First-principles data

CsCu2Cl3 (space group No. 63), (001) biaxial strain, ε = +4.5% | DFT-PBEsol (remark: doubtful) | harmonic average of the effective mass of holes over crystal directions: 3.790 m0
anatase TiO2 (space group I41/amd), -3% biaxial strain in the (100) plane, other dimensions held | DFT-PBEsol | harmonic average of the effective mass of holes over crystal directions: 1.387 m0 | strain energy per atom: 29.96 meV atom⁻¹ | average of the two in-plane principal stresses (tension taken as positive): -15.01 GPa; vs experiment: unstrained TiO2 (anatase, I41/amd): hole mass = 0.8 m_e (298 K)
Cd4Mg2S3Se3 (space group No. 156) | rSCAN | harmonic average of the effective mass of holes over crystal directions: 0.483 m0
Ba2ZrSnO6 (space group No. 123) | DFT-PBEsol (remark: doubtful) | harmonic average of the effective mass of holes over crystal directions: 1.162 m0
AlB7P8 (space group No. 44) | LAK | harmonic average of the effective mass of holes over crystal directions: 0.442 m0
MnZrO3 (space group No. 161), (0001) biaxial strain, ε = -3% | DFT-r2SCAN (remark: doubtful) | harmonic average of the effective mass of holes over crystal directions: 5.527 m0
SrSnZr2O6 (space group No. 25) | DFT-PBEsol (remark: doubtful) | harmonic average of the effective mass of holes over crystal directions: 2.014 m0
HfTi3O8 (space group C222), at 16 GPa | DFT-PBEsol (remark: doubtful) | harmonic average of the effective mass of holes over crystal directions: 1.771 m0
ScSb3Se2Te4 (space group R3m) | PBE+D3(BJ) (remark: doubtful: the gap is so narrow that the bands may be inverted) | harmonic average of the effective mass of holes over crystal directions: 0.178 m0
AlBN2 (space group P3m1), +3% biaxial strain in the (0001) plane | DFT-PBEsol | harmonic average of the effective mass of holes over crystal directions: 0.877 m0 | strain energy per atom: 25.57 meV atom⁻¹ | average of the two in-plane principal stresses (tension taken as positive): 15.80 GPa
ordered Sc0.4In0.4Al0.2N (space group No. 160), -2.25% [0001] uniaxial strain, lateral dimensions fixed | LAK | harmonic average of the effective mass of holes over crystal directions: 0.671 m0
defect chalcopyrite HgIn2Te4 (space group I-4) | DFT-PBEsol | harmonic average of the effective mass of holes over crystal directions: 0.121 m0
ordered Ge0.25Si0.75 (space group No. 8), +1% [100] uniaxial strain, lateral dimensions fixed | GFN1-xTB (tight binding) | harmonic average of the effective mass of holes over crystal directions: 0.256 m0 | strain energy per atom: 1.025 meV atom⁻¹ | applied uniaxial stress (σ > 0 for tension): 1.425 GPa
ordered In0.25Ga0.625Al0.125N (space group No. 8), (100) biaxial strain, ε = +4.5% | DFT-PBE | harmonic average of the effective mass of holes over crystal directions: 0.269 m0 | strain energy per atom: 47.30 meV atom⁻¹ | average of the two in-plane principal stresses (tension taken as positive): 12.19 GPa
ordered CdS0.6Se0.4 (space group No. 8), (001) biaxial strain, ε = +3% | RPBE+D3 | harmonic average of the effective mass of holes over crystal directions: 0.259 m0
Y3InN4 (space group No. 139) | DFT-PBEsol | harmonic average of the effective mass of holes over crystal directions: 0.322 m0
ordered W0.25Mo0.75S2 (space group No. 25), (010) biaxial strain, ε = -1% | PBE+D3(BJ) | harmonic average of the effective mass of holes over crystal directions: 0.752 m0 | strain energy per atom: 3.488 meV atom⁻¹ | average of the two in-plane principal stresses (tension taken as positive): -3.021 GPa
ordered Sc0.5In0.5N (space group No. 166) | rev-vdW-DF2 | harmonic average of the effective mass of holes over crystal directions: 0.419 m0
YGa2AlO6 (space group No. 146) | DFT-PBE (remark: doubtful) | harmonic average of the effective mass of holes over crystal directions: 2.132 m0
ordered InGa0.5Al0.5O3 (space group No. 187), (11-20) biaxial strain, ε = +2% | rSCAN (remark: doubtful) | harmonic average of the effective mass of holes over crystal directions: 1.987 m0
RbYTiO4 (space group I4mm) | BLYP (remark: doubtful) | harmonic average of the effective mass of holes over crystal directions: 4.410 m0
ordered In0.5Ga1.5O3 (space group No. 146), (0001) biaxial strain, ε = +1% | DFT-PBEsol | harmonic average of the effective mass of holes over crystal directions: 1.596 m0 | strain energy per atom: 2.383 meV atom⁻¹ | average of the two in-plane principal stresses (tension taken as positive): 3.982 GPa
ordered LiCl0.25I0.75 (space group No. 156) | PBE+D3(BJ) | harmonic average of the effective mass of holes over crystal directions: 1.103 m0
Li3Hg2SbO6 (space group No. 12) | DFT-r2SCAN | harmonic average of the effective mass of holes over crystal directions: 1.216 m0